{"compound": "Ag2La2MgTe5", "space_group": "R3m", "method": "r2SCAN+rVV10", "enthalpy of formation [eV/atom]": -1.12}
{"compound": "CoLi₂O₂", "space_group": "I4̄m2, no. 119", "method": "r2SCAN+rVV10", "enthalpy of formation [eV/atom]": -1.50}
{"compound": "CoZnSe₂", "space_group": "R3m, no. 160", "method": "r2SCAN+rVV10", "enthalpy of formation [eV/atom]": -0.54}
{"compound": "In₃Li₂", "space_group": "I4/mmm, no. 139", "method": "r2SCAN", "enthalpy of formation [eV/atom]": -0.26}
{"compound": "rock-salt holmium monoselenide", "space_group": "Fm3̄m, no. 225", "method": "r2SCAN", "enthalpy of formation [eV/atom]": -1.99}
{"compound": "Sc₂LiKTe₄", "space_group": "R3̄m, no. 166", "method": "r2SCAN+rVV10", "enthalpy of formation [eV/atom]": -1.43}
{"compound": "silver tetrafluoroaurate", "space_group": "I4/mcm, no. 140", "method": "vdW-DF3-opt2", "enthalpy of formation [eV/atom]": -1.17}
{"compound": "Cr₅Li₄O₁₀", "space_group": "R3̄m, no. 166", "method": "r2SCAN", "enthalpy of formation [eV/atom]": -2.35}
{"compound": "Ba4HgZnP4", "space_group": "Cm", "method": "r2SCAN+rVV10", "enthalpy of formation [eV/atom]": -1.04}
{"compound": "K2PtAs2", "space_group": "Cmmm", "method": "optB86b-vdW", "enthalpy of formation [eV/atom]": -0.46}
{"compound": "Cr₃GeC", "space_group": "Pm3̄m, no. 221", "method": "r2SCAN", "enthalpy of formation [eV/atom]": 0.06}
{"compound": "potassium metaborate", "space_group": "I4̄2d, no. 122", "method": "PBE", "enthalpy of formation [eV/atom]": -2.02, "expt.": "KBO2 (phase not stated): formation enthalpy -995 kJ/mol (single crystal, 298.15 K, extrapolated from K2O-B2O3 mixtures of lower K2O content, solution calorimetry)"}
{"compound": "Ta4VC5", "space_group": "C2/m", "system": "no spin", "method": "r2SCAN+rVV10", "enthalpy of formation [eV/atom]": -0.68}
{"compound": "GeSiO4", "space_group": "C2", "method": "HSE06", "enthalpy of formation [eV/atom]": -2.27}
{"compound": "TaInS₂", "space_group": "P6̄m2, no. 187", "method": "r2SCAN+rVV10", "enthalpy of formation [eV/atom]": -0.98}
{"compound": "ReThB₄", "space_group": "Cmmm, no. 65", "method": "r2SCAN", "enthalpy of formation [eV/atom]": -0.58}